{"formula": "the gas-phase dissociative ionization e⁻ + PO2 → PO + O⁺ + 2 e⁻", "xc": "r²SCAN-D4//ωB97X-D3(BJ)", "remark": "not checked against measurements", "0 K thermochemical threshold energy [eV]": 19.12}
{"formula": "the gas-phase dissociative ionization e⁻ + ZnHBr → ZnH + Br⁺ + 2 e⁻", "xc": "B2GP-PLYP-D3(BJ)//ωB97X-D3(BJ)", "remark": "not checked against measurements", "0 K thermochemical threshold energy [eV]": 15.70}
{"formula": "gas-phase dissociative ionization e⁻ + MoOCl(NMe2) → MoO(NMe2) + Cl⁺ + 2 e⁻", "xc": "CCSD(T)//ωB97X-D3(BJ)", "remark": "not checked against measurements; some of this molecule's thresholds have a large triples correction; a ground state's spin is unsure", "0 K thermochemical threshold energy [eV]": 17.32}
{"formula": "gas-phase ion-pair formation e⁻ + Si(SiMe3)Cl2 → Si(SiMe3)Cl⁺ + Cl⁻ + e⁻", "xc": "ωB97M-V//ωB97X-D3(BJ)", "remark": "not checked against measurements", "0 K thermochemical threshold energy [eV]": 7.41}
{"formula": "Br-loss channel forming SnH⁻ in DEA to gaseous SnHBr", "xc": "CCSD(T)//ωB97X-D3(BJ)", "remark": "not checked against measurements", "0 K thermochemical threshold energy [eV]": 2.09}
{"formula": "polar dissociation of an isolated RuH2(CO)2 molecule to RuH2(CO)⁻ and CO⁺ by electron impact", "xc": "B2GP-PLYP-D3(BJ)//ωB97X-D3(BJ)", "remark": "not checked against measurements", "0 K thermochemical threshold energy [eV]": 14.74}
{"formula": "electron-induced heterolytic cleavage TaO2H → Ta(O)H⁺ + O⁻ in the gas phase", "xc": "B2GP-PLYP-D3(BJ)//ωB97X-D3(BJ)", "remark": "not checked against measurements; a ground state's spin is unsure", "0 K thermochemical threshold energy [eV]": 13.63}
{"formula": "gas-phase ion-pair formation e⁻ + AlH2(NEtMe2) → AlH(NEtMe2)⁺ + H⁻ + e⁻", "xc": "r²SCAN-D4//ωB97X-D3(BJ)", "remark": "not checked against measurements", "0 K thermochemical threshold energy [eV]": 7.93}
{"formula": "the gas-phase dissociative ionization e⁻ + RuH2Cl2 → RuHCl2⁺ + H + 2 e⁻", "xc": "B2GP-PLYP-D3(BJ)//ωB97X-D3(BJ)", "remark": "not checked against measurements", "0 K thermochemical threshold energy [eV]": 11.97}
{"formula": "gas-phase dissociative ionization e⁻ + GeHMeCl → GeHCl⁺ + CH3 + 2 e⁻", "xc": "CCSD(T)//ωB97X-D3(BJ)", "remark": "not checked against measurements", "0 K thermochemical threshold energy [eV]": 11.18}
{"formula": "gas-phase dissociative ionization e⁻ + SiMe2(NCO) → SiMe2⁺ + NCO + 2 e⁻", "xc": "B2GP-PLYP-D3(BJ)//ωB97X-D3(BJ)", "remark": "not checked against measurements", "0 K thermochemical threshold energy [eV]": 11.90}
{"formula": "the gas-phase dissociative ionization e⁻ + POF3 → PF3⁺ + O + 2 e⁻", "xc": "B2GP-PLYP-D3(BJ)//ωB97X-D3(BJ)", "remark": "not checked against measurements", "0 K thermochemical threshold energy [eV]": 16.76}